Simulation summary

Measurements on Co0.4Fe0.6 (alloy) find a saturation magnetisation of 2.43 T (film, electrodeposited with boron reducer, annealed at 200 C). When Fe3Co2 (No. 166) is calculated with r2SCAN meta-GGA, the maximum local magnetic moment is 3.00 Bohr magnetons, the saturation magnetization is 2.47 T, the magnitude of the spin polarisation P at the Fermi energy is 37 % and the ferromagnetic stabilization energy relative to the lowest competing magnetic order is 231 meV per magnetic atom.
When K3Ni2O4 (No. 63) (temperature: 300) is calculated with Boltzmann equation in PET-OMat, on a structure that the potential relaxed and DFT didn't (remark: without scattering by spins), the isotropic average of the lattice thermal conductivity κl at 300 K from MLP-based BTE calculations is 2.69 W/mK, the largest eigenvalue of the κl tensor at 300 K (MLIP + BTE) is 4.41 W/mK, the lattice contribution to the thermal conductivity at 300 K, minimized over direction (Boltzmann equation, ML interatomic potential) is 1.53 W/mK, the MLIP-based Boltzmann-transport lattice thermal conductivity anisotropy (highest/lowest direction) at 300 K is 2.88, the average lattice thermal conductivity without isotope scattering at 300 K from the Boltzmann transport equation with a machine-learned interatomic potential is 2.72 W/mK and the BTE-calculated a-axis lattice thermal conductivity κL at T = 300 K using a machine learning potential (MLP) is 2.12 W/mK.